DFT-PBEsol run on GaAl2In3P3Sb3 (Pmm2) finished: longitudinal sound speed in the polycrystalline material = 4.534 km s⁻¹, polycrystalline shear wave velocity = 2.500 km s⁻¹, Debye temperature (elastic) = 277.1 K
DFT-HSE06 run on CaNi4Sb2 (P42/mnm) (remark: doubtful: it includes the strain energy of another functional's geometry) finished: formation enthalpy = -0.34 eV per atom
DFT-PBEsol run on In4P3As (P3m1), Ge substituting for In (site 4 of 8), 1 in 24 (remark: doubtful) finished: total spin moment m_s of the cell = 0.370 μB, highest spin moment of any atom = 0.046 μB
MACE-MPA-0 (machine-learned potential) run on CsCrSe2 (R-3m), (11-20) surface, 7.7 Å film finished: γ_surf = 0.24 J/m²
DFT-r2SCAN run on TaNbSi3C5 (P3m1), neutral Ta self-interstitial (Ta(i)), 40 atoms per supercell, pure elements as reference finished: E_form = 4.50 eV
WC run on Mg3SeTe2 (Cc), (010) surface, 13.3 Å film finished: E_vac − E_VBM = 5.67 eV
HISS run on Co5NiGa6 (Cmmm), (010) slab, 12.0 Å thick (remark: doubtful: it includes the strain energy of another functional's geometry) finished: γ_surf = 0.78 J/m²
MACE-MPA-0 (machine-learned potential) run on RhAsTe (P21/c), (010) slab, 12.3 Å thick finished: γ_surf = 0.79 J/m²
r²SCAN+rVV10 run on Ta3WSeTe7 (Cm) finished: average volume per atom = 26.4 Å³/atom
DFT-HSE06 run on Ca2Mg4Zn (R-3m), (0001) surface, 22.2 Å film finished: DOS near E_F (about ±0.2 eV) = 0.478 states/eV per atom
r²SCAN+D3(BJ) run on YRhH6 (R-3m), substitutional Sr impurity at the Y site (Sr(Y)), 1/8 substitution finished: substitution energy = 1.89 eV
DFT (LDA) run on Sn3S4Se2, neutral Se-on-Sn antisite (Se(Sn)) (next to 5 S and 1 Se) in a sheet, periodic cell with 27 atoms finished: E_vac − E_VBM = 6.39 eV
DFT-r2SCAN run on MgScPt4Si2 (Amm2) finished: a-axis lattice constant = 7.003 angstrom, lattice parameter b = 3.547 angstrom, c-axis length = 10.11 angstrom
r²SCAN+SOC run on Ta3MoAs3P (Cm) finished: DOS near E_F (about ±0.2 eV) = 0.367 states/eV per atom
DFT-r2SCAN run on Cu2Al3 (P-3m1), substitutional Ge impurity at the Cu site (Ge(Cu)), 1/12 substitution finished: DOS near E_F (about ±0.4 eV) = 0.251 states/eV per atom
DFT-PBEsol run on RhCu5 (C2/m), (010) slab, 7.3 Å thick finished: γ_surf = 1.99 J/m²
r²SCAN+SOC run on Mg4Pt2Ag (R-3m), (0001) slab, 14.2 Å thick (remark: doubtful: it includes the strain energy of another functional's geometry) finished: γ_surf = 0.99 J/m²
DFT-r2SCAN run on Ta2MnFe (Fm-3m), (110) slab, 4.3 Å thick finished: γ_surf = 2.59 J/m²
SOGGA run on Rh5Cu (P4/mmm), (101) slab, 10.4 Å thick finished: DOS near E_F (about ±0.2 eV) = 1.477 states/eV per atom
BEEF-vdW run on CsZnInP2 (C2/m), (010) slab, 6.2 Å thick finished: E_vac − E_VBM = 3.85 eV
DFT-r2SCAN run on Sc3Pd2In4 (P-6), neutral Sc-on-In antisite (Sc(In)) (9-fold site), periodic cell with 27 atoms finished: DOS near E_F (about ±0.4 eV) = 0.533 states/eV per atom
DFT-r2SCAN run on K2NiF4-type Sr2SnO4 (I4/mmm) finished: average volume per atom = 14.9 Å³/atom
r²SCAN+SOC run on Ti4W (P21/m), (001) slab, 13.8 Å thick finished: DOS near E_F (about ±0.2 eV) = 1.316 states/eV per atom
r²SCAN+rVV10 run on ScHfRuCo (F-43m), (110) slab, 8.9 Å thick finished: electron work function = 4.33 eV